Task: estimate the LAK on r2SCAN geometries result for an O atom (bonded to 2 In and 2 Zn; 3.50 Å from the defect) at interstitial H (charge +1; as a hydroxyl; nearest metals Zn at 2.3 Å, In at 2.6 Å, In at 2.7 Å, In at 2.7 Å and In at 2.8 Å) in amorphous In-Zn oxide (In:Zn = 2:1) (remark: such values missed their lab check; a learned potential made the glass; the structure isn't a minimum in HSE06).
Answer: quadrupole coupling C_Q of ¹⁷O -2.03 MHz

Q: What does r²SCAN give for substitutional Ni on the Ir site at the Σ3 (111)[1-10] symmetric tilt grain boundary of CsCl-type IrAl (one solute atom per 0.62 nm²) (remark: not checked against measurements; the fracture surfaces are metastable; the host has moments that may be an artifact)?
A: The Rice-Wang change in the work of separation per solute atom (negative if embrittling) (solute at its most stable site on either fracture surface) is -0.83 eV, the change in the work of separation per area (solute at its most stable site on either fracture surface) is -0.21 J/m² and the free-surface segregation energy from a substitutional site in bulk IrAl (negative if bound) (solute at its most stable site on either fracture surface) is -1.09 eV.

Task: estimate the r2SCAN on r2SCAN+rVV10 geometries result for a surface Ti atom (bonded to 5 N, and to Cl of the adsorbate; 0.1 Å below the adsorbate-free surface's top heavy atom; one of 2 alike) beside reacted SiMe2Cl2 (split into C2H6ClSi (on Ti) and Cl (on Ti)) on bare TiN(100) (coverage 0.86 per nm²) (remark: other products may be lower).
Answer: Bader charge of Ti (ground state) 1.87 e, Bader charge of Ti (with the core hole, counting its charge) 1.49 e and range of the initial-state Ti 2p3/2 shifts over the like atoms (highest less lowest) 0.28 eV

Q: What does r²SCAN give for the 10 non-hydroxyl O atoms (those within 4 Å of the defect) at interstitial H (charge -1; as a hydroxyl; nearest metals Ga at 2.3 Å, In at 2.5 Å, Ga at 2.5 Å, In at 2.6 Å and In at 2.9 Å) in amorphous indium gallium zinc oxide with an atomic ratio of In:Ga:Zn = 3:2:1 (remark: not checked against measurements; a learned potential made the glass; metals trap two of the electrons, and in HSE06 such forms are almost never as stable as charge +1; includes a lasting rearrangement of the glass; without the cell's charged background, about 0.2 eV higher per unit of positive charge)?
A: The mean initial-state O 1s binding-energy shift (relative to the same atoms without the defect) is -0.21 eV.

Task: estimate the r²SCAN result for Ca migration by the vacancy mechanism in Al (Fm-3m) (on Al's site, paired with a vacancy of Al).
Answer: magnetic moment of Ca (at the transition state) 0 μB, relaxation volume (at the transition state) 16.6 Å³ and shortest Ca-Al distance (at the transition state) 2.89 Å

Q: What does r²SCAN give for an O atom (bonded to 4 In; 3.34 Å from the defect) at an O vacancy (charge 0; the missing O was bonded to 1 In, 2 Ga and 1 Zn; nearest metals Ga at 1.6 Å, Ga at 1.6 Å, In at 2.2 Å, Zn at 2.4 Å and In at 3.7 Å) in amorphous indium gallium zinc oxide with an atomic ratio of In:Ga:Zn = 2:1:1 (remark: not checked against measurements; a learned potential made the glass; with the core hole its sign may differ)?
A: The initial-state O 1s binding-energy shift (relative to its element's mean in the defect-free film) is 0.30 eV and the initial-state O 1s binding-energy shift (relative to the same atom without the defect) is 0.04 eV.

Task: estimate the harmonic transition-state theory on r2SCAN+rVV10//rev-vdW-DF2 result for HCOOH* dissociation into CHOH* + O* on the Rh(211) surface at an acac coverage of 1.7 nm⁻² (1.78 nm² cell, acac: acetylacetonate) (remark: the same calculation in rev-vdW-DF2 missed its lab check on clean surfaces' barriers; the slab's lower magnetic state isn't used).
Answer: log10 of the forward rate constant in s⁻¹ (200 °C) 1.3, log10 of the forward rate constant in s⁻¹ (300 °C) 3.1, log10 of the forward rate constant in s⁻¹ (400 °C) 4.3 and log10 of the backward rate constant in s⁻¹ (300 °C, per site at unit coverages) 1.2

Task: estimate the PBEsol result for interstitial S at the asymmetric 52.2° grain boundary (3 -4 0)/(2 -11 10) (Σ75) in bcc Mo (site ranked 49 of 93 from the most stable by a learned potential, 0.67 solute atoms per nm²) (remark: not checked against measurements).
Answer: segregation energy from its most stable site in bulk Mo (negative if bound) -0.56 eV

Task: estimate the B3LYP-D4/C-PCM result for the second transition state in the aqueous cleavage of the Si-O bond of Si(OSiH3)(OH)F-OSiH3 (a cluster model of SiO2) by HF with HCl (3 further explicit waters, etchant at 1 mol/L, its parts already together, associative path; at this point: H transfer).
Answer: Si-O distance (bond to the leaving group) 1.812 Å and magnitude of the imaginary frequency 467 cm-1

Task: estimate the PBEsol result for Ru (P63/mmc) (in shear on (11-20) along [0001], other stresses relaxed) (remark: the same calculation in r2SCAN missed its lab check; in r2SCAN an instability sets in before the peak).
Answer: ideal shear strength (first peak of the true stress) 22.5 GPa

Q: What does LAK on r2SCAN geometries give for a Zn atom (bonded to 4 O; 2.48 Å from the defect) at interstitial H (charge -1; as a hydroxyl; nearest metals Zn at 2.5 Å, In at 2.6 Å, Zn at 2.9 Å, In at 2.9 Å and Zn at 3.4 Å) in amorphous indium gallium zinc oxide with an atomic ratio of In:Ga:Zn = 1:1:4 (remark: such values missed their lab check; a learned potential made the glass; metals trap two of the electrons, and in HSE06 such forms are almost never as stable as charge +1; includes a lasting rearrangement of the glass)?
A: The quadrupole coupling C_Q of ⁶⁷Zn is 29.1 MHz.

Task: estimate the PBEsol result for PdSi (Pnma) (MnP-type structure, axes b < a < c, in shear on (010) along [100], other stresses relaxed).
Answer: true shear stress (at 1.4% shear strain) 1.23 GPa, true shear stress (at 3.5% shear strain) 3.03 GPa, true shear stress (at 7% shear strain) 5.74 GPa, true shear stress (at 10.5% shear strain) 7.93 GPa, true shear stress (at 14% shear strain) 9.29 GPa and true shear stress (at 17.5% shear strain) 9.90 GPa

Q: What does r²SCAN give for Sc diffusion via vacancies in hexagonal titanium diboride (P6/mmm, No. 191) (on Ti's site, paired with a vacancy of Ti) (remark: not checked against measurements; may not be converged with the cell's size)?
A: The solute-vacancy binding energy (positive if they attract) is -0.14 eV.

Q: What does RPBE on r2SCAN geometries give for gold impurity atoms dissolved in hexagonal hafnium (P63/mmc, No. 194) (remark: the same calculation in r2SCAN missed its lab check on differences between solutes)?
A: The equilibrium activation energy of diffusion by vacancies, from its most stable site is 2.86 eV.

Q: What does rev-vdW-DF2 give for the conversion of MoO(OH)* and H* into MoO* and H2O* over the silicon-terminated (10-11) facet of hexagonal MoSi2 (remark: this method missed its lab check; the saddle is only one stage's, and another may be higher; the barrier may be far too high, as the path may not begin at the reactant's lowest pose; DFT didn't follow the whole path)?
A: The activation barrier from the separately adsorbed reactants is 1.98 eV.

Q: What does r2SCAN+rVV10 give for the reaction HfH3* + F* + H2(g) → HfH4* + HF(g) at a top Hf atom (originally bonded to 6 F) on glassy HfOF2 (1.39 nm² cell) (remark: not checked against measurements; one site of one small amorphous model)?
A: The reaction energy of the ligand's uptake is 1.92 eV.